First-principles data

[DFT (LDA)] ordered WSe1.25Te0.75 (space group Cm), uniaxial [010] strain of +3.6%: directionally averaged hole effective mass (harmonic mean) = 0.868 m_0